DFT (LDA) run on Y₃AlO₆ (Cm, #8) (remark: doubtful) finished: directionally averaged hole effective mass (harmonic mean) = 1.311 m0
DFT (PBEsol) run on ZnV2O6 (C2), +1.5% uniaxial strain along [001] (remark: doubtful) finished: directionally averaged hole effective mass (harmonic mean) = 2.755 m0
r2SCAN+rVV10 run on ScAl₄GaN₆ (P3m1, #156) finished: directionally averaged hole effective mass (harmonic mean) = 0.848 m0
DFT (PBE) run on tetragonal SrSnO₃ (I4/mcm, #140) (remark: doubtful) finished: directionally averaged hole effective mass (harmonic mean) = 1.964 m0
PBE+rVV10L run on InGaS2 (P-6m2), +2% biaxial strain in the (0001) plane finished: directionally averaged hole effective mass (harmonic mean) = 0.267 m0
rev-vdW-DF2 run on ScGe₂SbTe₅ (P3m1, #156) finished: directionally averaged hole effective mass (harmonic mean) = 0.129 m0
r2SCAN+D4 run on cubic LaAlO3 (Pm-3m) (remark: doubtful) finished: directionally averaged hole effective mass (harmonic mean) = 0.907 m0
DFT (PBEsol) run on ZrSSe, sheet, on the lattice of SnSSe finished: directionally averaged hole effective mass (harmonic mean) = 0.196 m0
GLLB-SC run on GeSi₅C₆ (P3m1, #156), -1.5% [112̄0] uniaxial strain finished: directionally averaged hole effective mass (harmonic mean) = 0.545 m0
DFT (PBEsol) run on Li₄YNbN₄ (P2/m, #10) finished: directionally averaged hole effective mass (harmonic mean) = 0.488 m0
DFT (PBEsol) run on Ag₂Nb₈O₂₁ (C2/m, #12) (remark: doubtful) finished: directionally averaged hole effective mass (harmonic mean) = 2.314 m0
DFT (PBE) run on SiO₂ (Fddd, #70), -0.5% [100] uniaxial strain finished: directionally averaged hole effective mass (harmonic mean) = 2.401 m0, energy relative to the unstrained structure = 0.111 meV per atom, uniaxial stress (tension positive) = -0.506 GPa
GLLB-SC run on w-BN, ε = +2.4% along [11̄00], all other strain components zero finished: directionally averaged hole effective mass (harmonic mean) = 0.657 m0
r2SCAN+rVV10 run on ordered Sn₀.₆₂₅Ge₀.₃₇₅O (Cm, #8), at 1.5 GPa finished: directionally averaged hole effective mass (harmonic mean) = 1.129 m0
r2SCAN+rVV10 run on HfSi2N4 (R3m), on the lattice of GeSi2N4 finished: directionally averaged hole effective mass (harmonic mean) = 0.934 m0
PBEsol+D3(BJ) run on Al₃B₅N₈ (Amm2, #38) (remark: doubtful) finished: directionally averaged hole effective mass (harmonic mean) = 1.130 m0
PBE+D3(BJ) run on ZrPtS₄ (P3m1, #156) (remark: doubtful) finished: directionally averaged hole effective mass (harmonic mean) = 1.168 m0
DFT (PBEsol) run on Cu₈O₂SeS (F4̄3m, #216), (001) plane strained biaxially by -1% finished: directionally averaged hole effective mass (harmonic mean) = 0.387 m0, energy relative to the unstrained structure = 0.245 meV per atom, mean biaxial stress (tension positive) = -0.198 GPa
DFT (PBEsol) run on WGeSi₂O₈ (P3m1, #156) finished: directionally averaged hole effective mass (harmonic mean) = 2.136 m0
DFT (PBE) run on BaSrHfTiO₆ (Pmmm, #47), +1.5% [001] uniaxial strain (remark: doubtful) finished: directionally averaged hole effective mass (harmonic mean) = 1.297 m0
DFT (PBEsol) run on K₂Hg₃Si₂S₈ (C2, #5) finished: directionally averaged hole effective mass (harmonic mean) = 0.762 m0
PW91 run on ZrO₂ (P4₂/nmc, #137), ε = +1% along [001], all other strain components zero (remark: doubtful) finished: directionally averaged hole effective mass (harmonic mean) = 1.252 m0
DFT (r2SCAN) run on YIn₅N₆ (P3̄m1, #164) (remark: doubtful) finished: directionally averaged hole effective mass (harmonic mean) = 0.457 m0
DFT (PBEsol) run on Te₂V₂O₉ (Fdd2, #43), +3% biaxial strain parallel to (001), zero out-of-plane strain (remark: doubtful) finished: directionally averaged hole effective mass (harmonic mean) = 2.744 m0
DFT (r2SCAN) run on CdInAlO₄ (R3m, #160) finished: directionally averaged hole effective mass (harmonic mean) = 2.728 m0
DFT (PBE) run on YBiAl₂O₆ (I4̄2m, #121) (remark: doubtful) finished: directionally averaged hole effective mass (harmonic mean) = 1.553 m0
DFT (PBE) run on TaNbO₅ (P2₁/m, #11), shear strain of +2.25% between the [100] and [010] directions finished: directionally averaged hole effective mass (harmonic mean) = 2.245 m0
DFT (r2SCAN) run on LaScO₃ (P3m1, #156), at 3 GPa (remark: doubtful) finished: directionally averaged hole effective mass (harmonic mean) = 2.056 m0
DFT (r2SCAN) run on ordered Hg₀.₅Zn₀.₅S (Cm, #8) finished: directionally averaged hole effective mass (harmonic mean) = 0.322 m0
rev-vdW-DF2 run on InAlSeTe (P3m1, #156), +1.6% biaxial strain parallel to (0001), zero out-of-plane strain finished: directionally averaged hole effective mass (harmonic mean) = 0.288 m0, energy relative to the unstrained structure = 3.766 meV per atom, mean biaxial stress (tension positive) = 1.222 GPa
DFT (PBE) run on LiScF₄ (R3̄m, #166), shear strain of +1.5% between the [0001] and [11̄00] directions (remark: doubtful) finished: directionally averaged hole effective mass (harmonic mean) = 2.451 m0
DFT (PBE) run on CdAl₂O₄ (I4̄, #82), at 4 GPa (remark: doubtful) finished: directionally averaged hole effective mass (harmonic mean) = 8.632 m0